Computed values

crystal, system, functional, remark, "ΔΔE_TS (covered − clean, each vs. gas phase) [eV]"
reaction Mo(PhEt)2* + O* → Mo(cyclo[C(CHCH3)CHCHCHCHCH])(PhEt)* + OH* on Mo(321) precovered with 7.8 O per nm², "1.67 nm² cell, PhEt: ethylbenzene", r2SCAN+rVV10//rev-vdW-DF2, "the same calculation in rev-vdW-DF2 missed its lab check on clean surfaces' barriers; the barrier may be far too high, as the path may not begin at the reactant's lowest pose; the clean surface was searched harder than the layer; only an estimate, as no saddle converged; it binds differently on the clean surface; the clean surface's cell may differ in width", 4.37
surface reaction Ru(acac)2(CO)2* -> Ru(acac)(CO)2* + acac* on the (10-15) surface of Ru precovered with 5.9 Al per nm², "1.69 nm² cell, acac: acetylacetonate", RPBE//rev-vdW-DF2, "the barrier may be too high, as the path starts above the reactants' lowest state; the clean surface was searched harder than the layer; an earlier saddle may be higher; the clean surface's value is doubtful; it binds differently on the clean surface", -1.09
the reaction H2* → 2 H* on Rh(211) precovered with 2.2 (Cp) per nm², 1.78 nm² cell, rev-vdW-DF2, "this method missed its lab check on clean surfaces' barriers; the layer rearranges into a higher form than its reference, and a lower one may exist; the clean surface's cell may differ in width", 0.58
"SiH3CH3* splitting into CH3* and SiH3* on the (111) facet of C54-TiSi2, Si-terminated, with 1.7 C6H6 per nm² preadsorbed", A = 1.82 nm², optB88-vdW//rev-vdW-DF2, the same calculation in rev-vdW-DF2 missed its lab check on clean surfaces' barriers; it binds differently on the clean surface; the clean surface's cell may differ in width, -0.09
the reaction CH3CH2OH* → CH3CH2O* + H* on Ir(111) precovered with 3.1 acac per nm², "1.61 nm² cell, acac: acetylacetonate", rev-vdW-DF2, this method missed its lab check on clean surfaces' barriers; the layer has a lower arrangement that the search missed; the layer rearranges into a lower form than its reference; the search may have missed a lower arrangement of the layer; the clean surface's cell may differ in width, 0.31
SiH3N(CH3)2* dissociation into SiH2N(CH3)2* and H* on the Si-terminated (112) surface of tetragonal WSi2 with 18.5 preadsorbed W atoms per nm², A = 1.24 nm², rev-vdW-DF2, this method missed its lab check on clean surfaces' barriers; the saddle has no imaginary mode on a rigid slab; the layer is metastable; it binds differently on the clean surface, -2.80
reaction Pt(CH3)3(Cp)* → Pt(CH3)2(Cp)* + CH3* on Si-terminated PtSi(011) (axes b < a < c) precovered with 5.7 I per nm², A = 1.58 nm², optB88-vdW//rev-vdW-DF2, the same calculation in rev-vdW-DF2 missed its lab check on clean surfaces' barriers; the surface itself rearranges; it binds differently on the clean surface, 1.09